Compound	Symmetry	System	Theory	Remark	Result
SiO2/Si0.5Ge0.5(001) strained to Si	-	Si dangling bond (backed by two Si and one Ge, a model of the Pb1 centre) near the interface, 1.0 Å into the Si0.5Ge0.5 from interface 1, total charge 0, reaction: Si-H → H in one of that atom's back bonds	RPBE	one path at one site in one model; the same calculation in HSE06 missed its lab check	forward reaction barrier 1.77 eV
HfS2 (P-3m1) with Nb on 2.08% of the Hf sites (3.1×10²⁰ cm⁻³)	-	bulk layered crystal, periodic array of neutral dopants, at the undoped r2SCAN+rVV10 lattice, site symmetry 2/m, no spin-orbit coupling	TASK on r²SCAN+rVV10 geometries	not checked against measurements; another form is close in energy, and other methods may prefer it	zone-folding-corrected conduction-band group velocity relative to the undoped band's, at the Fermi level that one electron per dopant would give 0.98; spectral weight of the unfolded conduction band at the level corresponding to one electron per dopant 89 %; Nb character of the CB (at EF for 1 e⁻ per dopant) 4.2 %; host CB weight on the substitution site before doping (at EF for one electron per dopant) 1.7 %
a single Al adatom at an A step (with a square microfacet), with W in every second site of its edge, of Al(111)	-	-	RPBE	the same calculation in r2SCAN+rVV10 missed its lab check on barriers; the adatom is metastable, as it's lower once it enters or rearranges the surface; probably depends on the cell's size; the added element's arrangement is assumed	Ea for hopping along the step foot 0.694 eV; barrier for adatom descent by rolling over the step edge, from the upper-edge site 0.012 eV; ΔEES for the hopping mechanism, ETS(descent) − ETS(terrace) -0.082 eV; energy barrier for an adatom at the upper step edge to descend by exchange with a step-edge atom 0.012 eV
H at an interstitial site in amorphous Ga-Zn oxide (Ga:Zn = 5:1 at. ratio)	-	realization no. 6 of the 174-atom cell, electron chemical potential at the CBM, atomic reference ½H2	HSE06 (relaxed in HSE06)	a learned potential made the glass; the activation energy is too high, to judge by measurements	formation energy of the most stable site plus percolation barrier for migration, charge +1 1.03 eV
Cu	Fm-3m, cubic	Co-P complex formed by replacing two Cu atoms with one Co and one P, 108-site supercell, pair separation 3.59 Å, lattice-site separation 3.57 Å, 4 common host neighbors	DFT-r2SCAN	-	change in relaxation volume upon pair formation 0.0 Å^3; maximum displacement d_max of the host atoms 0.03 Å; QTAIM atomic charge q(Co) 0.20 e; d_min(Co-Cu) 2.52 Å; Co off-site displacement 0.03 Å; QTAIM atomic charge q(P) -0.56 e
insertion channel of the gas-phase SiHCl + NiCl2 reaction leading to Ni(SiHCl2)Cl	-	-	ωB97X-D3(BJ)	an atom bridges the metal and another atom in the product	entropy of reaction at 298 K and 1 bar -158.3 J/(mol K); ΔZPE_rxn 11.4 kJ/mol
R3m InGaZnO4 with 11.1% of the Ga atoms replaced by V (1.4×10²¹ cm⁻³)	-	ordered uncharged dopants of point symmetry m, crystal with separate gallium and zinc layers, r2SCAN-optimized lattice of the undoped material, spin-orbit effects ignored	DFT-r2SCAN	not checked against measurements; another form is close in energy, and other methods may prefer it	net magnetisation per impurity atom 1.93 Bohr magnetons; local spin moment m_V 1.76 Bohr magnetons; magnetic moment on the atoms neighboring V 0.01 Bohr magnetons
AlCo	Pm-3m, cubic	randomly distributed Al vacancies, 6% of Al sites or 2.8 defects per 100 total sites, initial magnetic moments parallel, no phonons, isotropic average	LDA + Kubo-Greenwood on PBEsol geometries	the extrapolation to zero broadening is over 20% unsure	residual resistivity ρ_↑ of the spin channel parallel to the initial magnetic moments 56 μΩ·cm; single-spin-channel residual resistivity ρ0 (spin antiparallel to the initial magnetisation) 58 μΩ·cm
amorphous In3GaZn2O8 with an amorphous Al2O3 overlayer	-	O atom (bonded to 1 H at 0.97 Å, 1 Al at 1.96 Å and 2 In at 2.19 to 2.46 Å; bonded to the added H; 0.5 Å into the amorphous Al2O3 from the interface) at interstitial H (charge +1; 1.2 Å into the amorphous Al2O3 from the interface) in a stack	PBEsol ΔSCF on HSE06 geometries	atoms' shifts narrowly missed their lab check; one small model of the interface; includes a wider rearrangement of the stack	O 1s XPS peak shift toward higher binding energy from the average position inside the amorphous Al2O3 before the defect is introduced 0.97 eV; initial-state term of the O 1s XPS chemical shift, measured from the mean peak position within the amorphous Al2O3 layer of the model without the defect 1.35 eV; O 1s binding energy shift arising from final-state effects, relative to the average line inside the amorphous Al2O3 in the absence of the defect -0.38 eV
bare (110) surface of rutile TiO2	-	surface O atom (bonded to 2 Ti, and to Ti of the adsorbate; level with the adsorbate-free surface's top heavy atom; one of 2 alike) beside the adsorbed product of the step TiCl4 → TiCl3* + Cl*, at a coverage of 0.87/nm²	r²SCAN on r²SCAN+rVV10 geometries	the product may have lower forms	atoms-in-molecules (AIM) charge on O in the ground state -1.14 e; Bader charge of O with the core hole (hole charge included) -0.76 e
rutile GeO2	P42/mnm	As on Ge's site next to As on Ge's site, charge +1, spin 1/2, about C2v symmetry	DD-PBE0 on HSE06 geometries	this charge is never the stable one	total spin population on the As atoms 0.30 electrons; total spin population on the Ge atoms 0.07 electrons; total spin population on the O atoms 0.63 electrons
a-SiC:H (42 at.% H, Si40C44H60)	-	reaction Si-C + HCl → Si-Cl + H-C of one molecule with one Si-C bond, a 1.89-Å bond chosen so that the product is low in energy, with 4 C on the attacked Si and 1 H plus 3 Si on the leaving C at 84°, 113° and 116° to the bond	transition-state theory on r²SCAN+rVV10	not checked against measurements; the glass is a bond-switching model; no tunnelling or back reaction	base-10 logarithm of the ZPE-inclusive rate prefactor in s⁻¹ at 25 °C 14.0; log10 of the rate constant in s⁻¹ from the pre-reaction complex at 400 °C 2.3; log10 of the reaction rate per bond in s⁻¹ at 400 °C, in equilibrium with the gas at 1 bar -5.6; base-10 logarithm of the ZPE-inclusive rate prefactor in s⁻¹ at 400 °C 13.4; log10 of the rate constant in s⁻¹ from the pre-reaction complex at 900 °C 6.8; log10 of the reaction rate per bond in s⁻¹ at 900 °C, in equilibrium with the gas at 1 bar -0.7
an Al vacancy near the interface of pseudomorphic Al0.25Ga0.75N on GaN(0001)	-	6.1 Å into the Al0.25Ga0.75N from interface 2, the N face, (000-1), of GaN against Al0.25Ga0.75N, at a site bonded to 4 N	DFT-r2SCAN	one site in one model; the same calculation in HSE06 missed its lab check	trap energy ET − EV for the 0/-1 transition, with respect to the GaN valence band 0.90 eV; trap energy ET − EV for the -1/-2 transition, with respect to the GaN valence band 1.30 eV
amorphous In-Ga mixed oxide with a molar In-to-Ga ratio of 1:1	-	O atom (neighbours Ga at 1.90 Å (which has 5 O), In at 2.13 Å (5 O), In at 2.14 Å (6 O), In at 2.38 Å (7 O)), pristine structure from quench run 8, 1 eV line broadening, absolute energy scale set by the measured peak of ZnO	r²SCAN with a full core hole	such values missed their lab check; a learned potential made the glass	O K-edge absorption onset at a cross section of 0.25 Mb 531.94 eV; O K-edge XAS centroid (528–548 eV) 538.55 eV; energy position of peak 1 of 2 in the O K-edge X-ray absorption near-edge structure 533.8 eV; absorption peak position E_peak at the O K edge (peak 2 of 2) 538.1 eV
SiH2Cl2 adsorbed on Si-terminated C54-TiSi2(111) precovered with 4.4 CH3CH(CH3)O per nm²	-	1.36 nm² cell	optB88-vdW//rev-vdW-DF2	the search may have missed a lower arrangement of the layer; a rough estimate, and no saddle	penetration barrier through the adlayer, relative to the gas-phase molecule 1.04 eV
single-layer α-In2Se3-structured AlInTe3 with atomic planes Te/Al/Te/In/Te from the bottom up	-	uniform polarization switching, lattice not relaxed along the path, polar form with fourfold metal below	DFT-r2SCAN	not checked against measurements	ΔEsw from the polar form 166.33 meV per 5-atom cell; backward polarization reversal barrier from the reversed form 91.72 meV per 5-atom cell
4H-SiC	-	vacancy on the Si sublattice complexed with antisite C on the Si sublattice (V_Si–C_Si), 4H polytype, charge -2, Cs symmetry, local vibrational mode: the 3rd highest of 4 found about its light atoms, mainly a stretch of C-C, in a phonon gap	DFT-r2SCAN	the ground state's spin is unsure; further local modes may be missing	modal kinetic energy fraction (one C at 1.69 Å from the defect C) 0.48; proportion of the vibrational mode's kinetic energy localised on the carbon of the defect 0.14; modal kinetic energy fraction (one C at 1.67 Å from the defect C) 0.09; modal kinetic energy fraction (one C at 1.71 Å from the defect C) 0.04
the aqueous oxidation of the Si-Si bond of Si(OH)3-Si(SiH3)(GeH3)2 (a cluster model of SiGe) by peracetic acid	-	3 further explicit waters, etchant at 1 mol/L, multistep oxidation	r²SCAN-D4/SMD//B3LYP-D4	this method missed its lab check	complexation free energy at 25 °C (reactant complex minus separated reactants) 11.2 kJ/mol; relative Gibbs energy of TS1 (Si-O bond forming and H transfer, 25 °C, separated reactants taken as zero) 65.2 kJ/mol; relative free energy ΔG of the adduct IM1 at 25 °C (separated reactants taken as zero) 43.7 kJ/mol; relative Gibbs energy of the adduct INT2 (25 °C, separated reactants as zero) 32.4 kJ/mol; Gibbs energy of the third transition state relative to the separated reactants (Si-O forming, Si-Si breaking, O-O breaking and H transfer, 25 °C) 28.7 kJ/mol; ΔG of the product complex vs. separated reactants (25 °C) -496.3 kJ/mol
amorphous Ga-Zn mixed oxide with a molar Ga-to-Zn ratio of 2:1	-	Ga atom (bonded to 4 O; 3.88 Å from the defect) at interstitial H (charge -1; as a hydroxyl; nearest metals Ga at 2.2 Å, Ga at 2.2 Å, Zn at 2.4 Å, Ga at 2.9 Å and Ga at 3.1 Å)	DFT-r2SCAN	such values missed their lab check; a learned potential made the glass; metals trap two of the electrons	quadrupole interaction constant C_Q of the ⁷¹Ga nucleus -11.8 MHz; EFG tensor asymmetry 0.25
AlSb (F-43m) with C on 1.56% of the Sb sites (2.7×10²⁰ cm⁻³)	-	periodic array of neutral dopants, at the undoped r2SCAN+rVV10 lattice, no spin-orbit coupling	LAK on r²SCAN geometries	not checked against measurements	EV − EF (undoped host with the same number of holes in jellium) 0.115 eV
monoclinic ZrO2	P21/c, monoclinic	Pd replacing Zr (Pd_Zr), net spin moment: 1 μB for charge -1, 0 μB for charge -2, metastable defect configuration for charge -1	DD-r²SCAN	-	transition level ε(−/2−) measured from the VBM 2.26 eV; transition level ε(−/2−) measured down from the CBM 3.75 eV
the aqueous cleavage of the Si-O bond of Si(OH)3-OC(O)CH3 (a cluster model of deposited SiO2) by F⁻	-	3 further explicit waters, etchant at 1 mol/L, associative path	PBE0-D3(BJ)/SMD//B3LYP-D4	this method missed its lab check	largest free energy barrier at 25 °C measured from the reactants or any preceding minimum 32.2 kJ/mol; log10(k_Eyring/s⁻¹) per bond at 25 °C with 1 mol/L etchant 7.2
Si2N2O	Cmc21, orthorhombic	Bi replacing Si (Bi_Si), charge 0, spin 1/2, about C1 symmetry, nucleus: N with 2 Si at 1.69 to 1.70 Å and 1 Bi at 2.12 Å, 3.46 Å from the atom with the most spin	PBEsol on HSE06 geometries	-	a_iso(¹⁴N) 20.2 MHz; dipolar hyperfine coupling T of ¹⁴N (A∥ = A_iso + 2T) 3.49 MHz; ¹⁴N quadrupole coupling constant e²qQ/h -2.52 MHz; atomic spin population (Voronoi partitioning) 0.067 electrons
adlayer of Me-amd on Al/Cu-terminated η2-CuAl(001) (axes b < c < a)	-	1.23 nm² cell, Me-amd: N,N'-dimethylacetamidinate	rev-vdW-DF2	not checked against measurements; the surface itself rearranges; at best metastable in rev-vdW-DF2; may be far too high, as forms that rebuild the surface were set aside	mean energy of formation per adspecies at a surface density of 4.9 nm⁻², relative to CH4(g), NH3(g) and H2(g) 3.80 eV